- SrGeOSe₂ [P2₁2₁2₁, #19]: r2SCAN meta-GGA formation energy -1.6 eV atom⁻¹
- HfCaSiGeO₇ [P1, #1]: DFT-LDA (remark: doubtful: it includes the strain energy of another functional's geometry) formation energy -3.1 eV atom⁻¹